Computed values

Calculations on ordered GaTe$_{0.25}$Se$_{0.75}$ (P3m1) with PBE+D3(BJ) yield a calculated largest energy gap near the Fermi level of 0.433 eV and a calculated highest occupied to lowest unoccupied eigenvalue gap of 0.433 eV.
With PBE, we obtain for a neutral Zn vacancy in wurtzite ZnSe (P63mc) (under +2% of biaxial strain in the (0001) plane, 36-atom cell) a mean outward relaxation of the nearest neighbours around the defect of -0.044 Å and a largest displacement of a host atom of 0.120 Å.
Calculations on ordered Sn$_{0.25}$Si$_{0.75}$ (Fmm2) with optB88-vdW yield an E$_{form}$ of 0.23 eV/atom.
With PBE+D3, we obtain for a neutral oxygen vacancy (VO) (next to 3 Sn) in magnesium tin oxide (Mg$_{2}$Sn$_{3}$O$_{8}$) (P6$_{3}$mc) (26-atom cell, from the pure elements) (remark: doubtful: it includes the strain energy of another functional's geometry) a defect formation enthalpy ΔH$_{f}$ of 3.65 eV.
With MACE-MPA-0 (machine-learned potential), we obtain for Cd$_{2}$ZnS$_{2}$Se (Imm2) a V/N of 25.3 Å^3/atom.
Calculations on K$_{2}$B$_{2}$ZrO$_{6}$ (R$\bar{3}$m) with PBEsol yield an electron band mass of 1.05 m_0.
Calculations on Mn$_{2}$CoNi intermetallic (P4/mmm) with MEAM (force field) (remark: doubtful: it relaxed to a cell whose proportions differ from the given one's by over 8%; without LO-TO splitting) yield a top zone-centre optical mode of 277 1/cm.
Calculations on tin carbide (SnC) (C2/m) with RPBE yield a density of states N(E) averaged over approximately E$_{F}$ ± 0.4 eV of 0.130 states/eV per atom.
With HSE06@PBE, we obtain for the (100) facet of cadmium magnesium selenide (Cd$_{2}$MgSe$_{3}$) (I$\bar{4}$m2) (6.4 Å film) a VBM depth below vacuum of 6.29 eV.
Calculations on B3P2As (I-4m2) with GFN1-xTB (tight binding) yield an electron band mass of 0.43 m_0.
With HSE06@PBE, we obtain for the (010) surface of RbTlTe (Pnma) (10.2 Å film) a CBM depth below vacuum of 2.30 eV.
With PBEsol, we obtain for a free-standing 2D crystal of CrIBr$_{2}$ a VBM depth below vacuum of 5.89 eV.
With LDA, we obtain for the (001) facet of B1 HfN (11.3 Å film) a density of states N(E) averaged over approximately E$_{F}$ ± 0.2 eV of 0.321 states/eV per atom.
Calculations on a (100) film of HfO2 (about 10 Å thick) with HSE06@PBE yield a calculated energy band gap of 6.05 eV.
Calculations on ScInGa2O6 (P-3m1) with PBEsol yield a calculated energy band gap of 2.16 eV.
Calculations on the (010) facet of Ga$_{2}$S$_{2}$Se (Cc) (6.6 Å film) with PBEsol yield a CBM depth below vacuum of 3.97 eV.